| Crystal | Symmetry | Method | Result |
|---|---|---|---|
| tetragonal LaMnO₄Sr | I4mm | r²SCAN+U | density 6.07 g/cm³; states at Fermi level 0.148 per eV per atom |
| triclinic NbO₃Sn | P1̄ | r²SCAN+rVV10 | density 5.38 g/cm³; energy above competing phases 148 meV/atom; cohesive energy 5.98 eV/atom |